Computed values

When isolated Ir_ad on W(110) (biaxial tension, ε = 3%) is calculated with r²SCAN+rVV10 (remark: not checked against measurements), the hopping diffusion barrier in the easiest direction is 0.867 eV. When a single Cu adatom on Cu(111) with 25% of the surface-layer atoms replaced by Ti is calculated with r²SCAN+rVV10 (remark: not checked against measurements; the added element's arrangement is assumed), the hopping diffusion barrier in the easiest direction is 0.503 eV and the barrier for exchange with a surface atom is 0.723 eV. We ran GGA-PBEsol on a single adatom of Mo on Ru(0001) with one quarter of its top-layer sites taken by Sb (remark: not checked against measurements; the added element's arrangement is assumed) and found that its hopping diffusion barrier in the easiest direction is 1.238 eV and its barrier for exchange with a surface atom is 1.177 eV. We ran r²SCAN+rVV10 on a single Sb adatom on the Mo(110) surface (remark: this method missed its lab check on barriers) and found that its hopping diffusion barrier in the easiest direction is 0.617 eV.